* MoCo2 [P63/mmc], (10-10) surface, 4.0 Å film: r2SCAN magnetic moment 1.19 μB per atom
* GeIr<sub>6</sub>Zn<sub>5</sub> [Cmmm]: PBEsol formation energy -0.19 eV per atom